DFT results

With r²SCAN-D4//ωB97X-D3(BJ), we obtain for the gas-phase ion-pair formation e⁻ + P(iPr)Cl2 → P(iPr)Cl⁺ + Cl⁻ + e⁻ (remark: not checked against measurements) a thermodynamic energy threshold E_thr at 0 K of 7.77 eV. With ωB97M-V//ωB97X-D3(BJ), we obtain for the ionizing electron collision that splits a free SbF molecule to give F + Sb⁺ + 2e (remark: not checked against measurements; an atom's spin-orbit lowering may be too small) a thermodynamic energy threshold E_thr at 0 K of 12.75 eV. With ωB97M-V//ωB97X-D3(BJ), we obtain for dissociative ionization of gaseous CF₃NO to CF₃⁺ + NO + 2e⁻ by electron impact (parent molecule: trifluoronitrosomethane) a thermodynamic energy threshold E_thr at 0 K of 10.65 eV. Calculations on the gas-phase ion-pair formation e⁻ + GeH3(NMe2) → GeH2(NMe2)⁺ + H⁻ + e⁻ with PBE0-D3(BJ)//ωB97X-D3(BJ) (remark: not checked against measurements) yield a thermodynamic energy threshold E_thr at 0 K of 9.11 eV.